Calculated properties

compound  symmetry  theory  remark  magnetic moment per atom [μ_B/atom]
Rb5S2Cl  P21/c  r2SCAN+rVV10  -  0.00
AcBi2O4I  P4/mmm  r2SCAN+rVV10  -  0.00
SrLa3Cu4O12  Im-3  r2SCAN  -  0.00
orthorhombic MnGaAlO4  Imma  r2SCAN+U  -  0.00
orthorhombic PdWF8  Cmcm  r2SCAN+U+rVV10  -  0.00
tetragonal Mn4Rh  I4/m  PBE  -  0.00
hexagonal NiAlO2  P6_3/mmc  r2SCAN  -  0.00
orthorhombic Mo2P3  Cmc2_1  r2SCAN  -  0.00
CoPdO4  P2/m  r2SCAN  the magnetic order is undecided  0.17
tetragonal Ca4Ag4Ga  I4/mmm  PBEsol  -  0.00
cubic Ni7O8  Fm-3m  PBE+U  -  0.00
orthorhombic Mn5Fe2S8  Amm2  r2SCAN  -  0.33
tetragonal LaCo8BeSi4  I4/mcm  r2SCAN  -  0.59
monoclinic TlSbTe2 (thallium antimony telluride)  C2/m  r2SCAN+rVV10  -  0.00
spinel LiTi2O4  Fd-3m  PBEsol  -  0.00
orthorhombic CoMnI4  P222_1  r2SCAN+U  -  0.00
monoclinic V2O3 (vanadium sesquioxide)  C2/m  r2SCAN+U  -  0.00
orthorhombic VFe2BeB4  Pmmm  PBE  -  0.26
RbRu2As2  I4/mmm  r2SCAN  -  0.00
tetragonal CdFeF4  I4/mcm  r2SCAN+U  -  0.00
FeIn2O4(OH)  P3m1  r2SCAN+rVV10  -  0.00
orthorhombic Lu3Ir3Ga8  Immm  r2SCAN  -  0.00
rhombohedral CsSnF3 (cesium tin fluoride)  R3m  PBE  -  0.00
tetragonal ZrMoCo4Ga2  P4/mmm  r2SCAN  -  0.50